gaseous WO2I2, name: diiododioxotungsten by PBE0-D3(BJ)//ωB97X-D3(BJ) (remark: not checked against measurements; probably a little low, as the bonds to iodine come out too short) → vertical electron affinity (VEA) 1.98 eV, vertical photodetachment energy of the anion 2.81 eV